CoIrRuTa in Pmmm | DFT (r2SCAN) | DOS within ~0.2 eV of EF 0.808 states/eV per atom | avg. Fermi velocity vF 3.993 10⁵ m/s
CdI2-type tin diselenide | PBE+D3(BJ) | calculated band gap 0.33 eV [observed: band gap 1.0 eV (CdI2 type (C6), indirect)]
CdZn5STe5 in P3m1 | DFT (PBEsol) | formation energy per atom -0.41 eV/atom
ordered BaZr0.5Ti0.5O3 in P4/mmm, under biaxial strain of +2% in the (110) plane, other dimensions fixed | DFT (r2SCAN) | me* 0.72 m₀
PbNbPCl, sheet | DFT (PBE) (remark: doubtful) | DOS within ~0.2 eV of EF 0.324 states/eV per atom
Ti3GeO8 in Cmmm, (010) plane strained biaxially by -1.2% | MACE-MPA-0 (machine-learned potential) | volume per atom 10.2 Å³ per atom
ordered Sn0.5Ge0.5Se, sheet, uniaxial Δa/a0 = +1%, with a the shortest lattice vector | DFT-LDA (remark: without LO-TO splitting) | highest phonon wavenumber at q = 0 (without LO–TO splitting) 226 cm^-1
Ga2InN2Sb in P3m1 | DFT (PBE) | formation energy per atom -0.16 eV/atom
Ir2MgO4 in Fd-3m | DFT (PBEsol) | lowest optical-branch frequency at the BZ center (negative for an imaginary mode) 127.0 cm^-1
Zr2SnGeO8 in Cmm2 | DFT (PBEsol) (remark: doubtful) | c-axis lattice parameter 6.328 Å | mean distance between the zirconium site and the 6 closest atoms 2.093 Å
MgCu2PbTe4 in I-4 | PET-MAD-S 1.6 (machine-learned potential) | bulk elastic modulus 42 GPa
ReLi4O4 in I4/m | CHGNet 0.3.0 (machine-learned potential) (remark: doubtful: it relaxed to a cell whose proportions differ from the given one's by over 8%) | G_VRH 38.97 GPa | Hill-averaged Young's modulus 105.8 GPa | elastic stiffness constant C11 200.6 GPa | elastic stiffness constant C12 118.4 GPa | elastic stiffness constant C13 49.67 GPa | elastic stiffness constant C33 281.9 GPa
Ta6AlGeC4 in P-6m2 | PET-OMAD-S (machine-learned potential) (remark: without LO-TO splitting) | highest phonon wavenumber at q = 0 (without LO–TO splitting) 646 cm^-1
Hf2PbSrO6 in Amm2, -1.6% strain applied along the [010] axis | DFT (PBEsol) | volume per atom 13.6 Å³ per atom
ordered Zr0.5Ti0.5Si0.5Ge0.5 in Pm | r2SCAN+rVV10 (remark: doubtful: it includes the strain energy of another functional's geometry) | formation energy per atom -0.78 eV/atom
gallium arsenide in P63/mmc | DFT (r2SCAN) | lowest optical-branch frequency at the BZ center (negative for an imaginary mode) 62.69 cm^-1
Cd2C in Fm-3m | PET-MAD-S 1.6 (machine-learned potential) | volume per atom 16.5 Å³ per atom
AuSbO2 in P4mm | HSEsol | calculated band gap 1.11 eV
zirconium dioxide in P42/mnm, fixed SnO2 cell | DFT (PBEsol) | average nearest-neighbor distance 2.059 Å | mean distance between the zirconium site and the 6 closest atoms 2.070 Å
TaTi3Si4 in Pmmm | DFT (r2SCAN) | formation energy per atom -0.45 eV/atom
Zr2CN in C2/m, (001) plane strained biaxially by +3.6% | AM05 | DOS within ~0.2 eV of EF 0.272 states/eV per atom | energy difference ΔE with respect to the unstrained lattice 50.95 meV per atom | average in-plane stress (σxx + σyy)/2 (tensile > 0) 17.11 GPa
R-niobium(V) oxide | DFT (PBEsol) | D_calc 4.561 g/cm^3 | average nearest-neighbor distance 1.842 Å | lattice parameter a 12.79 Å | b-axis length 3.809 Å | c-axis lattice parameter 3.972 Å | ∠(a, c) of the conventional cell 90.74 deg [observed: Nb2O5 (phase not stated): density 4.55 g/cm³]
Mn4AlLiSe8 in F-43m | DFT (PBEsol) (remark: not the ground state) | DOS within ~0.4 eV of EF 0.604 states/eV per atom | spin polarization near the Fermi level 7.79 % | maximum site-projected spin moment 3.323 Bohr magnetons
Ga3AlAs4 in Amm2, -1.5% uniaxial strain along [001] | HSE06@PBE | calculated band gap 1.07 eV [observed: Ga0.75Al0.25As (alloy, F-43m): band gap 1.81 eV (film, 300 K, direct, reflectivity)]